{"formula": "a free-standing (001) film of 6 cation layers cut from antipolar orthorhombic (Pbca) ZrO2", "case": "indexed on a 10.1 × 5.3 × 5.1 Å cell, with 2 × (O replaced by NH) on each face per 53 Å² cell", "xc": "r2SCAN+rVV10", "remark": "not checked against measurements", "surface stress along the cell's 5.26 Å edge (positive if tensile) [N/m]": -0.45, "surface stress perpendicular to the cell's 5.26 Å edge (positive if tensile) [N/m]": -0.31, "magnitude of the shear surface stress along the cell's 5.26 Å edge [N/m]": 0.12}